First-principles data

Task: estimate the r2SCAN+rVV10 result for C$_{10}$H$_{10}$N$_{2}$O$_{2}$S [Cc].
Answer: elastic constant C$_{11}$ 11.1 GPa, elastic constant C$_{12}$ 10.4 GPa, elastic constant C$_{13}$ 10.8 GPa, elastic constant C$_{22}$ 12.9 GPa, elastic constant C$_{23}$ 9.8 GPa and elastic constant C$_{33}$ 31.3 GPa

Task: estimate the r2SCAN result for Cu2 Dy1 In1 [Fm-3m].
Answer: elastic constant C$_{11}$ 144 GPa, elastic constant C$_{12}$ 73.3 GPa and elastic constant C$_{44}$ 52.7 GPa

Q: What does r2SCAN give for Mg2 Mo1 N4 Sr1 [Pmn2$_{1}$]?
A: The elastic constant C$_{44}$ is 33.0 GPa, the elastic constant C$_{55}$ is 64.6 GPa and the elastic constant C$_{66}$ is 65.5 GPa.

Task: estimate the r2SCAN result for Au1 In1 Pd1 Y1 [F-43m].
Answer: elastic constant C$_{11}$ 132 GPa, elastic constant C$_{12}$ 94.3 GPa and elastic constant C$_{44}$ 21.7 GPa

Q: What does r2SCAN give for Al1 Au1 Y1 [Pnma]?
A: The elastic constant C$_{11}$ is 166 GPa, the elastic constant C$_{12}$ is 58.6 GPa, the elastic constant C$_{13}$ is 67.4 GPa, the elastic constant C$_{22}$ is 175 GPa, the elastic constant C$_{23}$ is 81.3 GPa and the elastic constant C$_{33}$ is 157 GPa.

Task: estimate the r2SCAN result for Cr1 Ni1 Pd2 [P4/mmm].
Answer: elastic constant C$_{11}$ 228 GPa, elastic constant C$_{12}$ 123 GPa, elastic constant C$_{13}$ 140 GPa, elastic constant C$_{33}$ 217 GPa, elastic constant C$_{44}$ 102 GPa and elastic constant C$_{66}$ 91.9 GPa

Q: What does r2SCAN+U give for Fe1 Ga3 La4 O12 [P-1]?
A: The elastic constant C$_{44}$ is 99.3 GPa, the elastic constant C$_{55}$ is 101 GPa, the elastic constant C$_{66}$ is 75.7 GPa, the elastic constant C$_{14}$ is -0.5 GPa, the elastic constant C$_{15}$ is 0.2 GPa and the elastic constant C$_{16}$ is 0.9 GPa.

Q: What does r2SCAN give for Co1 Ge2 Mg2 [C2/m]?
A: The elastic constant C$_{46}$ is 3.0 GPa.

Task: estimate the r2SCAN result for Gd1 H4 N1 O12 P4 [C2/c].
Answer: elastic constant C$_{11}$ 94.4 GPa, elastic constant C$_{12}$ 5.0 GPa, elastic constant C$_{13}$ 12.8 GPa, elastic constant C$_{22}$ 66.9 GPa, elastic constant C$_{23}$ 27.3 GPa and elastic constant C$_{33}$ 96.7 GPa

Task: estimate the r2SCAN result for Ba4 Ca5 Sr4 [I4/m].
Answer: elastic constant C$_{16}$ -0.1 GPa

Task: estimate the r2SCAN result for Cu11 Ga1 Y1 [C2/m].
Answer: elastic constant C$_{11}$ 225 GPa, elastic constant C$_{12}$ 96.7 GPa, elastic constant C$_{13}$ 89.5 GPa, elastic constant C$_{22}$ 185 GPa, elastic constant C$_{23}$ 123 GPa and elastic constant C$_{33}$ 195 GPa

Task: estimate the r2SCAN result for ThWO4(TeO3) [P21/c].
Answer: elastic constant C$_{46}$ -0.2 GPa

Q: What does r2SCAN+rVV10 give for C$_{8}$H$_{6}$Cl$_{2}$HgN$_{4}$ [P2/c]?
A: The elastic constant C$_{11}$ is 50.9 GPa, the elastic constant C$_{12}$ is 11.5 GPa, the elastic constant C$_{13}$ is 13.8 GPa, the elastic constant C$_{22}$ is 30.4 GPa, the elastic constant C$_{23}$ is 12.3 GPa and the elastic constant C$_{33}$ is 28.6 GPa.

Q: What does r2SCAN give for Pb(OH)Br [Pnma]?
A: The elastic constant C$_{11}$ is 45.5 GPa, the elastic constant C$_{12}$ is 23.0 GPa, the elastic constant C$_{13}$ is 20.4 GPa, the elastic constant C$_{22}$ is 55.9 GPa, the elastic constant C$_{23}$ is 19.9 GPa and the elastic constant C$_{33}$ is 45.4 GPa.

Task: estimate the r2SCAN result for Ag1 Al1 S1 Se1 [Cc].
Answer: elastic constant C$_{46}$ -1.8 GPa

Q: What does r2SCAN+rVV10 give for As1 Sc3 Te3 [P2$_{1}$/m]?
A: The elastic constant C$_{11}$ is 90.5 GPa, the elastic constant C$_{12}$ is 38.8 GPa, the elastic constant C$_{13}$ is 20.6 GPa, the elastic constant C$_{22}$ is 100 GPa, the elastic constant C$_{23}$ is 21.5 GPa and the elastic constant C$_{33}$ is 112 GPa.